DFT results

At the PBE+D3(BJ) level, W₂Re₂S₃Se₅ (P3m1) shows a ΔH_f of -0.44 eV/atom.